r²SCAN run on BaPt₂Ge in Pnma, No. 62 finished: mean Bader basin volume (Ba) = 25.0 Å³, mean Bader basin volume (Pt) = 25.9 Å³, mean Bader basin volume (Ge) = 14.9 Å³
r²SCAN run on Mo₂Fe₃Ge in R-3m, No. 166 finished: absorption of a small sphere in water (400 to 700 nm) = 11 μm²/μm³, absorption of a small sphere in water (700 to 1350 nm) = 4.1 μm²/μm³
r²SCAN run on Cu₅AuGa₂ in I4/mmm, No. 139 finished: states at Fermi level with spin-orbit coupling = 0.29 per eV per atom
r²SCAN run on W2FeIr9 in P4/mmm finished: largest spin moment within a sphere = 3.47 μB
r2SCAN+rVV10 run on NH₄Te₂·NH₃ in P1, No. 1 finished: reflectance (450 nm) = 26 %, reflectance (550 nm) = 21 %, reflectance (633 nm) = 15 %, reflectance (650 nm) = 14 %
r²SCAN run on GdRuIrSi₂ in I-4m2, No. 119, 193Ir Mössbauer spectrum finished: isomer shift against Ir metal (Ir) = 0.16 mm/s
r²SCAN run on YGa₂Sb in P4/mmm, No. 123 finished: states at Fermi level with spin-orbit coupling = 0.27 per eV per atom
r²SCAN run on ZrNbNiP in P2₁/m, No. 11 finished: electrons per atom (filled shells, P 3p) = 3.7, band centre from the Fermi level (filled shells, P 3p) = -4.74 eV